Formula, System, Functional, Remark, Result
O vacancy near the interface of nitrided SiO2 on Si(001), "0.2 Å into the amorphous SiO2 from interface 1, total charge 0, reaction: Si-Si + H2 → Si-H + H-Si", DFT-HSE06, "one path at one site in one model; an end point may not be fully relaxed; more than one step, with one saddle converged; not checked against measurements", apparent reaction barrier measured from the isolated neutral site and gaseous H2 2.18 eV
regular Al–O bond near the interface between amorphous InGaZnO4 and amorphous Al2O3 on top of it, "0.3 Å into the amorphous InGaZnO4 from interface 1, total charge 0, reaction: among the atoms of Al-O + H2, a step that breaks In-O, Zn-O, Zn-O and H-H and forms Zn-O, Zn-H, Zn-O and O-H", r²SCAN+rVV10, one path at one site in one model; a more direct path may be much lower; not checked against measurements, apparent reaction barrier measured from the isolated neutral site and gaseous H2 2.02 eV
missing O atom near the interface of amorphous HfO2 with amorphous In2O3, "0.7 Å into the amorphous HfO2 from interface 2, total charge 0, reaction: the O vacancy + H2 → 2 H on its cations", HISS, one path at one site in one model; the H2 is bound to the site; may include a change elsewhere in the stack; not checked against measurements, apparent reaction barrier measured from the isolated neutral site and gaseous H2 0.69 eV; ΔEFS vs. neutral site + H2(g) -0.62 eV
O vacancy near the interface of monoclinic HfO2(001) on amorphous SiO2, "5.9 Å into the monoclinic HfO2 from interface 1, total charge 0, reaction: among the atoms of the O vacancy + H2, a step that breaks Hf-H, Hf-H and Hf-H and forms Hf-H and Hf-H", RPBE, one path at one site in one model; a more direct path may be much lower; not checked against measurements, apparent reaction barrier measured from the isolated neutral site and gaseous H2 -0.30 eV
regular Si-O bond near the interface of HfO2/SiO2 on Si(001), "1.7 Å into the amorphous SiO2 from interface 1, the upper (001) face of Si against SiO2, total charge 0, reaction: among the atoms of Si-O + H2, a step that breaks Hf-H and H-H and forms O-H and Si-H", DFT-HSE06, one path at one site in one model; a more direct path may be much lower; not checked against measurements, apparent reaction barrier measured from the isolated neutral site and gaseous H2 2.72 eV
an O vacancy near the interface of orthorhombic Hf0.5Zr0.5O2(100) on amorphous SiO2, "0.3 Å into the orthorhombic Hf0.5Zr0.5O2 from interface 1, total charge 0, reaction: the O vacancy + H2 → 2 H on its cations", RPBE, one path at one site in one model; the bonds that change differ from those named; not checked against measurements, apparent reaction barrier measured from the isolated neutral site and gaseous H2 1.94 eV; ΔEFS vs. neutral site + H2(g) 0.28 eV
regular Hf–O bond near the interface between amorphous InGa3Zn2O8 and amorphous HfO2 on top of it, "3.0 Å into the amorphous HfO2 from interface 1, total charge 0, reaction: Hf-O + H2 → Hf-H + H-O", HISS, one path at one site in one model; not checked against measurements, apparent reaction barrier measured from the isolated neutral site and gaseous H2 1.72 eV
regular Si–O bond near the interface between amorphous InGaZnO4 and amorphous SiO2 on top of it, "0.1 Å into the amorphous InGaZnO4 from interface 2, total charge 0, reaction: Si-O + H2 → Si-H + H-O", RPBE, "one path at one site in one model; an end point may not be fully relaxed; more than one step, with one saddle converged; not checked against measurements", apparent reaction barrier measured from the isolated neutral site and gaseous H2 2.50 eV
an O vacancy near the interface of amorphous Al2O3 on amorphous In3GaZn2O8, "1.4 Å into the amorphous Al2O3 from interface 2, total charge 0, reaction: the O vacancy + H2 → 2 H on its cations", r²SCAN+rVV10, one path at one site in one model; not checked against measurements, apparent reaction barrier measured from the isolated neutral site and gaseous H2 1.31 eV; ΔEFS vs. neutral site + H2(g) -0.96 eV
regular Zn–O bond near the interface between amorphous InGaZn4O7 and amorphous HfO2 on top of it, "0.2 Å into the amorphous HfO2 from interface 1, total charge 0, reaction: Zn-O + H2 → Zn-H + H-O", HISS, one path at one site in one model; an end point may not be fully relaxed; not checked against measurements, apparent reaction barrier measured from the isolated neutral site and gaseous H2 2.20 eV; ΔEFS vs. neutral site + H2(g) 1.15 eV
regular Ga–O bond near the interface between amorphous InGaZnO4 and amorphous HfO2 on top of it, "1.4 Å into the amorphous InGaZnO4 from interface 2, total charge 0, reaction: among the atoms of Ga-O + H2, a step that breaks Ga-O and H-H and forms Ga-O, In-H, Zn-O and O-H", HISS, one path at one site in one model; a more direct path may be much lower; not checked against measurements, apparent reaction barrier measured from the isolated neutral site and gaseous H2 2.42 eV
regular Ga–O bond near the interface between amorphous InGa3Zn2O8 and amorphous Al2O3 on top of it, "1.3 Å into the amorphous Al2O3 from interface 1, total charge 0, reaction: among the atoms of Ga-O + H2, a step that breaks H-H and forms O-H and Al-H", DFT-HSE06, one path at one site in one model; a more direct path may be much lower; a higher saddle may be missing; not checked against measurements, apparent reaction barrier measured from the isolated neutral site and gaseous H2 2.44 eV